When intermetallic NbWAu8 (Cmmm) is calculated with DFT (PBEsol), the ΘD (elastic) is 208.4 K.
We ran DFT (PBEsol) on the sodium rhenium chloride NaReCl6 (R-3) and found that its ΘD (elastic) is 104.7 K.
We ran DFT (PBEsol) on intermetallic TiTaMoIr (F-43m) and found that its ΘD (elastic) is 396.1 K.
When Sc4As3S (Cmmm) is calculated with DFT (PBEsol), the ΘD (elastic) is 451.7 K.
When the cadmium lead selenide CdPb2Se3 (P-3m1) is calculated with DFT (PBEsol), the ΘD (elastic) is 192.2 K.
When Sc3Bi2S (Immm) is calculated with DFT (PBEsol), the ΘD (elastic) is 273.6 K.
When intermetallic PdCu2In (P4/mmm) is calculated with DFT (PBEsol), the ΘD (elastic) is 298.3 K.
When SrLa2PbO6 (R-3) is calculated with DFT (PBEsol), the ΘD (elastic) is 325.6 K.